DFT results

Formula & Symmetry & Case & Functional & Remark & Result \\
\hline
HgZn$_7$SeTe$_7$ & Pm & +2% uniaxial strain along [001], other dimensions held & PET-OMat-S (machine-learned potential) & - & elastic strain energy 3.020 meV/atom; longitudinal stress in uniaxial tension (+) or compression (−) 1.605 GPa \\
ordered RuGe$_{0.75}$Si$_{0.25}$ & R3 & +2% biaxial strain in the (11-20) plane & PET-MAD-S 1.6 (machine-learned potential) & - & elastic strain energy 9.845 meV/atom; half-trace of the in-plane stress tensor (compression negative) 5.499 GPa \\
Al4GaInN6 & Cm & (100) plane strained biaxially by +0.8% & DFT (PBEsol) & - & elastic strain energy 1.461 meV/atom; half-trace of the in-plane stress tensor (compression negative) 2.664 GPa \\
carbon & - & sheet, -1.5% biaxial strain in its plane & DFT (PBEsol) & doubtful & elastic strain energy 16.32 meV/atom \\
copper gallium aluminum oxide (Cu$_2$GaAlO$_4$) & P$\bar{3}$m1 & +0.5% uniaxial strain along [11-20] & DFT (PBEsol) & - & elastic strain energy 0.157 meV/atom; longitudinal stress in uniaxial tension (+) or compression (−) 1.159 GPa \\
Al$_8$C$_3$Si$_3$ & Cm & +2% biaxial strain in the (001) plane & DFT (PBE) & doubtful & elastic strain energy 7.320 meV/atom \\
V$_4$Zn$_5$ intermetallic & I4/mmm & -0.8% biaxial strain in the (001) plane & MACE-MPA-0 (machine-learned potential) & - & elastic strain energy 0.552 meV/atom; half-trace of the in-plane stress tensor (compression negative) -0.793 GPa \\
anti-CdCl2-type cesium monoxide & R$\bar{3}$m & +1.2% biaxial strain in the (0001) plane & r²SCAN+D3(BJ) & - & elastic strain energy 0.748 meV/atom; half-trace of the in-plane stress tensor (compression negative) 0.298 GPa \\
platinum nickel silicide (PtNi$_3$Si$_4$) & Pmc2$_1$ & -2% uniaxial strain along [100] & SevenNet-l3i5 (machine-learned potential) & - & elastic strain energy 1.238 meV/atom; longitudinal stress in uniaxial tension (+) or compression (−) -1.496 GPa \\
hafnium molybdenum nitride (HfMoN$_2$) & P$\bar{3}$m1 & -1.5% biaxial strain in the (0001) plane & PET-OMat-S (machine-learned potential) & - & elastic strain energy 5.110 meV/atom; half-trace of the in-plane stress tensor (compression negative) -5.068 GPa \\
titanium molybdenum carbide (TiMoC) & P3m1 & -1.2% biaxial strain in the (10-10) plane & PET-OMat-S (machine-learned potential) & - & elastic strain energy 4.285 meV/atom; half-trace of the in-plane stress tensor (compression negative) -4.617 GPa \\
lead dibromide & - & sheet, +2.4% biaxial strain in its plane & DFT (PBEsol) & - & elastic strain energy 3.435 meV/atom; avg. in-plane σ$_{2D}$ (tension > 0) 0.440 N/m \\
MgZn3O4 & P3m1 & +1.5% biaxial strain in the (0001) plane & PET-MAD-S 1.6 (machine-learned potential) & - & elastic strain energy 3.485 meV/atom; half-trace of the in-plane stress tensor (compression negative) 3.091 GPa \\
ordered InSe$_{0.5}$S$_{0.5}$ & R3m & +0.75% biaxial strain in the (0001) plane & optB88-vdW & - & elastic strain energy 0.769 meV/atom; half-trace of the in-plane stress tensor (compression negative) 0.534 GPa \\
TaNbCN & R3m & -1% biaxial strain in the (10-10) plane & PET-OMat-S (machine-learned potential) & - & elastic strain energy 3.631 meV/atom; half-trace of the in-plane stress tensor (compression negative) -5.263 GPa \\
B$_2$NP & P3m1 & +0.5% uniaxial strain along [1-100] & GFN1-xTB (tight binding) & - & elastic strain energy 0.285 meV/atom; longitudinal stress in uniaxial tension (+) or compression (−) 1.998 GPa \\
CoNiCuAl$_3$ intermetallic & Amm2 & +1.5% shear strain between [100] and [001] & PET-MAD-S 1.6 (machine-learned potential) & - & elastic strain energy 1.081 meV/atom; shear stress 1.925 GPa \\
cubic perovskite caesium tin iodide & - & +1.6% uniaxial strain along [001] & PET-OMAD-S (machine-learned potential) & - & elastic strain energy 1.369 meV/atom; longitudinal stress in uniaxial tension (+) or compression (−) 0.566 GPa \\
titanium palladium germanide (TiPdGe) & P$\bar{6}$2m & -1.5% biaxial strain in the (0001) plane, other dimensions held & SevenNet-0 (machine-learned potential) & - & elastic strain energy 6.400 meV/atom; half-trace of the in-plane stress tensor (compression negative) -4.430 GPa \\
indium aluminum oxide (InAlO$_3$) & R3m & -3% biaxial strain in the (11-20) plane, other dimensions held & DFT (PBEsol) & - & elastic strain energy 30.25 meV/atom; half-trace of the in-plane stress tensor (compression negative) -15.22 GPa \\
cobalt nickel oxide (CoNiO$_2$) & P2/m & -1% biaxial strain in the (010) plane & rigid-ion Morse (force field) & doubtful & elastic strain energy 2.111 meV/atom; half-trace of the in-plane stress tensor (compression negative) -3.666 GPa \\
MgCdCl4 & - & sheet, +1.5% biaxial strain in its plane & DFT (PBEsol) & - & elastic strain energy 1.860 meV/atom; avg. in-plane σ$_{2D}$ (tension > 0) 0.630 N/m \\
ordered Hf$_{0.5}$Zr$_{0.5}$Se$_2$ & C2/m & +1% biaxial strain in the (100) plane & rev-vdW-DF2 & - & elastic strain energy 2.113 meV/atom; half-trace of the in-plane stress tensor (compression negative) 1.306 GPa \\
Li2ZnOSe & P4/mmm & -1.2% uniaxial strain along [100] & PBE+U & - & elastic strain energy 0.610 meV/atom; longitudinal stress in uniaxial tension (+) or compression (−) -1.273 GPa \\